crystal; space group; method; energy relative to the composition-weighted average of CdGeP2 and CdGeAs2 in their I-42d forms [meV/atom]
CdGeAsP; I212121; SCAN; 5.961